Calculated properties

Task: estimate the GGA-PBEsol result for zincblende cadmium sulfide.
Answer: shear modulus (Hill average) 17.50 GPa, Young's modulus (Hill average) 47.91 GPa, elastic constant C11 73.89 GPa, elastic constant C12 54.64 GPa and elastic constant C44 26.08 GPa
Experimentally, CdS (P63mc) has a Young's modulus of 41 GPa (polycrystal, 298 K). Experimentally, CdS (hexagonal, P63mc) has a shear modulus of 15 GPa (polycrystal, 293 K).